AgAuN4Te2 in P-1, -0.75% uniaxial strain along [010] / r2SCAN+D3(BJ) / strain-induced change in total energy: 0.063 meV atom⁻¹ / tension-positive uniaxial stress: -0.059 GPa
RbCdYBr5Cl in P1, -1% uniaxial strain along [001] / PBEsol / strain-induced change in total energy: 0.069 meV atom⁻¹ / tension-positive uniaxial stress: -0.062 GPa
Te2Se in R3m, No. 160, biaxial ε∥ = -1.2%, (0001) plane / PET-OMAD-S+D3(BJ) (machine-learned potential) / strain-induced change in total energy: 1.394 meV atom⁻¹ / average in-plane stress (σxx + σyy)/2 (tensile > 0): -0.688 GPa
Ba2LaBiO6 in C2/m, -1.5% uniaxial strain along [010] / PET-OMAD-S+D3(BJ) (machine-learned potential) / strain-induced change in total energy: 1.380 meV atom⁻¹ / tension-positive uniaxial stress: -1.771 GPa
K4HClBr2 in P2/m, No. 10, biaxial ε∥ = +1.5%, (001) plane / PET-MAD-S 1.6 (machine-learned potential) / strain-induced change in total energy: 1.122 meV atom⁻¹ / average in-plane stress (σxx + σyy)/2 (tensile > 0): 0.369 GPa
CdZn3SeTe3 in Amm2, No. 38, biaxial ε∥ = -0.5%, (010) plane / Stillinger-Weber (force field) / strain-induced change in total energy: 0.408 meV atom⁻¹ / average in-plane stress (σxx + σyy)/2 (tensile > 0): -0.459 GPa
GeBi2SeTe3 in R3m, No. 160, +3.6% (11-20) biaxial strain, out-of-plane dimension fixed / r2SCAN+rVV10 / strain-induced change in total energy: 16.58 meV atom⁻¹ / average in-plane stress (σxx + σyy)/2 (tensile > 0): 2.084 GPa
antiperovskite Ca3SnO in Pm-3m, -1.5% uniaxial strain along [111] / r2SCAN+SOC / strain-induced change in total energy: 1.916 meV atom⁻¹ / tension-positive uniaxial stress: -1.935 GPa
Sn3PtS6Se2 in P3m1, +2.4% uniaxial strain along [11-20], other dimensions held / r2SCAN+D3(BJ) / strain-induced change in total energy: 5.508 meV atom⁻¹ / tension-positive uniaxial stress: 3.136 GPa
Mg2HfZr7Zn2 in I4mm, +2% uniaxial strain along [001] / MACE-MPA-0 (machine-learned potential) / strain-induced change in total energy: 0.769 meV atom⁻¹ / tension-positive uniaxial stress: 0.606 GPa
AlB2N3 in Imm2, No. 44, biaxial ε∥ = +1%, (010) plane / PET-MAD-S 1.6+D3(BJ) (machine-learned potential) / strain-induced change in total energy: 3.333 meV atom⁻¹ / average in-plane stress (σxx + σyy)/2 (tensile > 0): 7.174 GPa
rutile RuO2, -2.25% (001) biaxial strain, out-of-plane dimension fixed / GFN1-xTB (tight binding) / strain-induced change in total energy: 12.59 meV atom⁻¹ / average in-plane stress (σxx + σyy)/2 (tensile > 0): -9.478 GPa
NiAs-type BaO in P63/mmc, +2% biaxial strain in the (10-10) plane / AM05 / strain-induced change in total energy: 6.896 meV atom⁻¹ / average in-plane stress (σxx + σyy)/2 (tensile > 0): 2.660 GPa
CaBiAsO6 in P312, No. 149, +1% (11-20) biaxial strain, out-of-plane dimension fixed / r²SCAN / strain-induced change in total energy: 1.867 meV atom⁻¹ / average in-plane stress (σxx + σyy)/2 (tensile > 0): 2.232 GPa
1T-HfSe2, biaxial ε∥ = -0.75%, (0001) plane / rev-vdW-DF2 / strain-induced change in total energy: 1.606 meV atom⁻¹ / average in-plane stress (σxx + σyy)/2 (tensile > 0): -1.081 GPa
Ca2SSe in R-3m, No. 166, -0.75% uniaxial strain parallel to [0001] / r²SCAN / strain-induced change in total energy: 0.394 meV atom⁻¹ / tension-positive uniaxial stress: -0.611 GPa